Simulation summary

Task: estimate the r2SCAN on r2SCAN+rVV10 geometries result for a surface O atom (bonded to 2 H and La; donating an H bond to O; 0.7 Å above the adsorbate-free surface's top heavy atom) beside reacted SiHCl3 (split into Cl2HSi (on O) and Cl (on La)) on hydroxylated (0001) surface of hexagonal La₂O₃ with 10.0 OH groups per nm² (0.83 nm⁻² coverage) (remark: one of several forms of this termination; the surface is metastable, as it has a lower form; other products may be lower).
Answer: Bader atomic charge q(O) in the electronic ground state -1.33 e

Q: What does DFT (r2SCAN) give for Cu at an interstitial site in α-aluminum oxide (M_tot = 1 μ_B at q = 0, M_tot = 0 μ_B at q = -1, metastable state at q = 0) (remark: one charge is never the lowest (negative U); one vibration describes it poorly; from an extrapolated curve; such values missed their lab check)?
A: The Huang–Rhys factor S for relaxation in charge state -1 from the geometry of charge state 0 is 31.

Q: What does rev-vdW-DF2 on r2SCAN+rVV10 geometries give for the reaction Si-F + H2S → Si-SH + HF of one molecule with one Si-F bond in Si₃₆F₈O₆₈ model of FSG (SiOF) containing 7 atom % F (attack at a single representative 1.58 Å bond, on a four-coordinate Si with F at 1.58 Å and O at 1.61, 1.61 and 1.61 Å, departing F bound to 1 Si) (remark: barely checked against measurements; the glass is a bond-switching model; probably about 0.2 eV too low, to judge by coupled cluster on molecules)?
A: The energy of the transition state with respect to the separated reactants (free molecule and glass) is 1.64 eV and the ΔE‡ relative to the molecule's lowest minimum beside the bond is 0.81 eV.

Task: estimate the r2SCAN+rVV10 result for an adsorbed palladium cluster of 5 atoms on single-layer MoTe₂ (energetically preferred flat adsorption geometry).
Answer: closest Pd···Pd contact within the cluster 2.67 Å, shortest distance to a surface Te atom 2.54 Å, net atomic charge summed over the cluster, Bader method -0.75 e, Hirshfeld-partitioned net spin moment on the supported cluster 0.0 μ_B and cluster–substrate binding energy excluding the relaxation of the detached cluster (positive = bound) 8.06 eV